Q: What does RPBE on r2SCAN geometries give for Re-for-Ta substitution in amorphous Ta50N32O18 (mean of the per-site values) (remark: not checked against measurements; a learned potential made the glass; sites were chosen for an easy hop of the host's atom)?
A: The migration barrier into a neighboring Ta vacancy is 1.97 eV.